First-principles data

| Crystal | Space group | Case | Method | Remark | Result | measured |
|---|---|---|---|---|---|---|
| N-phase sodium niobate | - | - | r2SCAN meta-GGA | - | modulus of elasticity in shear 53 GPa; Young's modulus 138 GPa | - |
| TaCo | No. 221 | - | r2SCAN meta-GGA | - | magnetic energy difference ΔE = E_other − EFM (lowest-energy other order) 48 meV per magnetic atom | - |
| Ru3Ir | R-3m | - | r2SCAN meta-GGA | - | density ρ 15.04 g/cm3; E_coh per atom 6.52 eV/atom; DOS at the Fermi level 0.79 per eV per atom | - |
| ordered Ga0.5Al0.5N | No. 26 | - | r2SCAN meta-GGA | - | total magnetic moment per atom 0.00 μB per atom | - |
| nitinol | No. 62 | - | r2SCAN meta-GGA | - | density ρ 6.62 g/cm3; decomposition energy (negative if stable) -31 meV atom⁻¹; E_coh per atom 5.07 eV/atom; DOS at the Fermi level 0.55 per eV per atom | TiNi (austenite, Pm-3m): density = 6.45 g/cm³ |
| Sr4NiWO8 | Cmmm | - | r2SCAN meta-GGA | - | V/N 13.8 Å^3/atom | - |
| LaMgZnTaO6 | P42/n | (001) surface | r2SCAN meta-GGA | - | surface energy σ 1.35 J/m2 | - |
| NiCu35Ge4 | Pmm2 | - | GGA-PBEsol | - | V/N 11.7 Å^3/atom | - |
| TlGa5(OH)6F12(10-2) surface | No. 2 | - | r2SCAN meta-GGA | - | surface energy σ 0.53 J/m2 | - |
| LiPd2ScTe2(101) surface | No. 122 | - | r2SCAN meta-GGA | on (101), next to Pd | r2SCAN E_act for H2_ads dissociation 0.22 eV; energy of the H2 dissociation transition state with the r2SCAN functional -0.08 eV; r2SCAN final-state (FS) energy of H2 split into neighbouring adsorbates -0.12 eV | - |
| AlB2-type yttrium disilicide(11-22) surface | - | - | DFT-LDA | - | surface energy σ 0.85 J/m2 | - |
| BaPd5 | No. 191 | - | r2SCAN meta-GGA | - | total magnetic moment per atom 0.00 μB per atom | - |